Calculated properties

NbCs2I2Br4 [I4/mmm]
functional: r2SCAN+rVV10
remark: without LO-TO splitting
highest zone-center phonon: 228 cm⁻¹